Within GGA-PBEsol, Ge3La2Ru6Si (space group P-6m2) is found to have a D(E) averaged from about 0.4 eV below to about 0.4 eV above EF of 0.892 states/eV per atom and an energy of mixing ΔE_mix (reference states: LaRu3Ge2 and LaRu3Si2, both in space group P6/mmm) of 1.575 meV/atom. Within GGA-PBE, SSeTi (space group P-3m1) is found to have a D(E) averaged from about 0.4 eV below to about 0.4 eV above EF of 0.284 states/eV per atom.